Computed values

tetragonal RbNaMgTe$_2$ (space group No. 119) was studied in r2SCAN+rVV10 shifted to the HSE06 gap, where its refractive index at long wavelengths equals 2.20, its electronic permittivity equals 4.82, its refractive index at 589 nm equals 2.35, its birefringence at long wavelengths equals 0.021, its birefringence at 589 nm equals 0.041 and its Abbe number equals 9.2. tetragonal LiTlZnS$_2$ (space group No. 119) was studied in r2SCAN shifted to the HSE06 gap, where its refractive index at long wavelengths equals 2.50, its electronic permittivity equals 6.24, its refractive index at 589 nm equals 2.69, its birefringence at long wavelengths equals 0.009, its birefringence at 589 nm equals 0.006 and its onset of direct absorption at 1 per μm equals 2.74 eV. Within r2SCAN+U shifted to the HSE06 gap, MnTiO3 (space group R-3c) is found to have a refractive index at long wavelengths of 2.34, an electronic permittivity of 5.46, a refractive index at 589 nm of 2.46, a birefringence at long wavelengths of 0.034, a birefringence at 589 nm of 0.034 and a Abbe number of 14. Experimentally, MnTiO3 (pyrophanite) has a refractive index of 2.48 (at 589 nm, single listed index). Experimentally, MnTiO3 (pyrophanite, R-3) has a size of the birefringence of 0.27 (at 589 nm). Within r2SCAN shifted to the HSE06 gap, rhombohedral NpPuO$_4$ (space group No. 166) is found to have a refractive index at long wavelengths of 2.37, an electronic permittivity of 5.62, a refractive index at 589 nm of 2.53, a birefringence at long wavelengths of 0.155, a birefringence at 589 nm of 0.242 and an onset of direct absorption at 1 per μm of 2.88 eV.